First-principles data

At the DFT (PBEsol) level, the (212) twin boundary in rutile SnO2 (remark: not checked against measurements) shows a W_sep of 2.32 J/m^2.